formula	space group	method	result
V<sub>20</sub>Si<sub>4</sub>C<sub>7</sub>As	Cmm2	DFT-r2SCAN	computed electronic band gap 0.00 eV
TaRhSi	Pnma	DFT-r2SCAN	K<sub>0</sub> 256 GPa
Ta7B4C4	Immm	DFT-r2SCAN	formation energy per atom -0.76 eV/atom
Li2Sn2Se3	P21/c	DFT-HSE06	computed smallest valence-to-conduction band separation at the same k-point 1.06 eV; computed E<sub>g</sub> (with SOC) 1.04 eV